DFT results

CrSbO4 (I41md) by r2SCAN+U => volume 10.8 Å³/atom
Ga2TiO5 (Cmcm) by r2SCANh => volume 11.0 Å³/atom
Cu3AlAs2 (I-42d) by r2SCAN+rVV10 => volume 15.8 Å³/atom
Hf3TiN5 (Cmcm) by DFT-r2SCAN => volume 11.3 Å³/atom
CaY2Ag2O5 (R-3m) by DFT-r2SCAN => volume 14.7 Å³/atom
Pt4Ga7 (P-43m) by DFT-r2SCAN => volume 18.7 Å³/atom
K3Ni3GeTa3O17 (P3m1) by DFT-r2SCAN => volume 11.0 Å³/atom
Cs4(CN)Cl3 (Aem2) by DFT-r2SCAN => volume 32.3 Å³/atom